DFT results

ZrTiCo2Sb2 [P-4m2, no. 115] was studied in PET-OMat-S (machine-learned potential), where its atomic volume equals 18.0 Å³/atom.
NbV3O8 [C222] was studied in SevenNet-l3i5 (machine-learned potential), where its atomic volume equals 12.2 Å³/atom.